| Crystal | Space group | Method | Result |
|---|---|---|---|
| hafnium titanium indium carbide (HfTiInC) | P-3m1 | r2SCAN meta-GGA | DOS at E_F with SOC 0.27 per eV per atom |
| weberite-type TaY3O7 | C2221 | r2SCAN meta-GGA | a-axis hole effective mass 1.1 m_0; hole mass along the b-axis 3.1 m_0; hole effective mass along [001] 3.2 m_0 |
| intermetallic Sc5Mg2Rh2In | P4/mbm | r2SCAN meta-GGA | L* 76; a* (CIELAB colour) 1; b* (CIELAB color) 4; CIELAB chroma 4 |
| intermetallic CaLa3Cu2 | Pmc21 | r2SCAN meta-GGA | wavelength of the dip in reflectivity 410 nm; reflectance at the dip minimum 41 % |
| Zr4PS5 | C2/m | r2SCAN meta-GGA | L* 66; a* (CIELAB colour) -3; b* (CIELAB color) 9; CIELAB chroma 10 |
| calcium silver aluminum fluoride (CaAgAlF6) | P-31c | r2SCAN meta-GGA | V_zz at the Al nucleus 0.34 ×10²¹ V/m²; asymmetry parameter of the electric field gradient at Al 0.00; abs(C_Q) for Al 1.22 MHz; highest Al NQR frequency 0.366 MHz; V_zz at the F nucleus 6.20 ×10²¹ V/m²; asymmetry parameter of the electric field gradient at F 0.54 |
| intermetallic La2In8Al | P4/mmm | r2SCAN meta-GGA | ρλ along the worst axis 16.9 ×10⁻¹⁶ Ω m² |
| YAgS2O8 | P21/m | r2SCAN meta-GGA | electron band mass 0.64 m_0 |